Simulation summary

DFT (r2SCAN) run on amorphous indium-gallium oxide (1:5 In:Ga), Ga atom (bonded to 4 O; 2.05 Å from the defect) at an O vacancy (charge 0; the missing O was bonded to 1 In and 2 Ga; nearest metals Ga at 1.6 Å, Ga at 2.1 Å, In at 2.2 Å, Ga at 3.0 Å and Ga at 3.3 Å) (remark: not checked against measurements; a learned potential made the glass; with the core hole its sign may differ) finished: initial-state gallium 1s core-electron binding energy minus its mean value in the film without defects = 0.14 eV, initial-state Ga 1s core-level shift (CLS) from the same atom's binding energy in the pristine structure = 0.37 eV
DFT (r2SCAN) run on amorphous gallium-zinc oxide (2:1 Ga:Zn), Ga atom (bonded to 4 O; 3.27 Å from the defect) at an O vacancy (charge +2; the missing O was bonded to 3 Ga; nearest metals Ga at 1.7 Å, Ga at 1.9 Å, Ga at 2.5 Å, Ga at 3.3 Å and Zn at 3.3 Å) (remark: not checked against measurements; a learned potential made the glass; includes a lasting rearrangement of the glass; without the cell's charged background, about 0.2 eV higher per unit of positive charge; with the core hole its sign may differ) finished: initial-state gallium 1s core-electron binding energy minus its mean value in the film without defects = 0.58 eV, initial-state Ga 1s core-level shift (CLS) from the same atom's binding energy in the pristine structure = 0.48 eV
DFT (r2SCAN) run on amorphous indium-gallium oxide (1:2 In:Ga), Ga atom (bonded to 4 O; 3.84 Å from the defect) at an O vacancy with one H 3.4 Å away (charge +1; as H on metal; the missing O was bonded to 1 In and 3 Ga; the metals nearest to the vacant site are Ga at 1.8 Å, Ga at 2.0 Å, Ga at 2.2 Å, In at 2.7 Å and Ga at 3.3 Å) (remark: not checked against measurements; a learned potential made the glass; without the cell's charged background, about 0.2 eV higher per unit of positive charge; with the core hole its sign may differ) finished: initial-state gallium 1s core-electron binding energy minus its mean value in the film without defects = 0.11 eV, initial-state Ga 1s core-level shift (CLS) from the same atom's binding energy in the pristine structure = 0.02 eV
DFT (r2SCAN) run on amorphous indium gallium zinc oxide with an atomic ratio of In:Ga:Zn = 1:4:1, Ga atom (bonded to 5 O; 3.14 Å from the defect) at an O vacancy holding one H (charge -1; as H on metal; the missing O was bonded to 2 Ga and 1 Zn; nearest metals Ga at 1.3 Å, Ga at 1.7 Å, Zn at 2.1 Å, Ga at 3.0 Å and Ga at 3.5 Å) (remark: not checked against measurements; a learned potential made the glass; metals trap two of the electrons, and in HSE06 such forms are almost never as stable as charge +1; without the cell's charged background, about 0.2 eV higher per unit of positive charge; with the core hole its sign may differ) finished: initial-state gallium 1s core-electron binding energy minus its mean value in the film without defects = 0.29 eV, initial-state Ga 1s core-level shift (CLS) from the same atom's binding energy in the pristine structure = 0.42 eV
DFT (r2SCAN) run on am-Ga2O3, Ga atom (bonded to 4 O; 3.07 Å from the defect) at an O vacancy (charge +2; the missing O was bonded to 3 Ga; nearest metals Ga at 2.3 Å, Ga at 2.3 Å, Ga at 2.5 Å, Ga at 3.1 Å and Ga at 3.1 Å) (remark: not checked against measurements; a learned potential made the glass; without the cell's charged background, about 0.2 eV higher per unit of positive charge; with the core hole its sign may differ) finished: initial-state gallium 1s core-electron binding energy minus its mean value in the film without defects = -0.02 eV, initial-state Ga 1s core-level shift (CLS) from the same atom's binding energy in the pristine structure = 0.57 eV